PBE0-D3(BJ) gives the gas-phase reaction HfCl3(NiPr2) → HfCl3 + NiPr2 a Hf-N distance to the leaving ligand in the reactant of 1.965 Å, a total Wiberg-Mayer bond order to the leaving ligand of 1.13, a relaxed force constant of the bond that breaks of 387 N/m, a Bader charge on the leaving ligand in the reactant of -0.46 e and an electronic dissociation energy to unrelaxed fragments of 447 kJ/mol.
PBE0-D3(BJ) gives the gas-phase reaction Hf(NEtMe)4 → Hf(NEtMe)3 + NEtMe a Hf-N distance to the leaving ligand in the reactant of 2.050 Å, a total Wiberg-Mayer bond order to the leaving ligand of 0.93, a relaxed force constant of the bond that breaks of 283 N/m, a Bader charge on the leaving ligand in the reactant of -0.62 e and an electronic dissociation energy to unrelaxed fragments of 413 kJ/mol.
PBE0-D3(BJ) gives the gas-phase reaction Hf(NH2)(OMe)3 → Hf(OMe)3 + NH2 a Hf-N distance to the leaving ligand in the reactant of 2.037 Å, a total Wiberg-Mayer bond order to the leaving ligand of 0.99, a relaxed force constant of the bond that breaks of 310 N/m, a Bader charge on the leaving ligand in the reactant of -0.63 e and an electronic dissociation energy to unrelaxed fragments of 448 kJ/mol.
PBE0-D3(BJ) gives the gas-phase reaction Hf(NHMe)(NMe2)3 → Hf(NMe2)3 + NHMe a Hf-N distance to the leaving ligand in the reactant of 2.036 Å, a total Wiberg-Mayer bond order to the leaving ligand of 1.00, a relaxed force constant of the bond that breaks of 299 N/m, a Bader charge on the leaving ligand in the reactant of -0.61 e and an electronic dissociation energy to unrelaxed fragments of 428 kJ/mol.